DFT results

r²SCAN gives a GaZnCd<sub>2</sub>Si<sub>2</sub>As<sub>5</sub>S(0 1 0) slab (P1) a surface formation energy of 0.73 J/m^2.

HSE gives AlBeON (R3m) a mean atomic volume of 8.9 Å³/atom.

r²SCAN predicts that a Be<sub>3</sub>Ta(10-11) slab (R-3m) has a work function of 4.85 eV.

r²SCAN predicts that SnSe<sub>2</sub> (tin diselenide) (Fd-3m) has a shear elastic modulus of 24 GPa and a tensile modulus of 58 GPa.